SevenNet-0 (machine-learned potential) run on cubic PtCo4Nb (F-43m), neutral Pt antisite on the Co site, 24-atom cell, from the pure elements finished: formation energy = -0.4 eV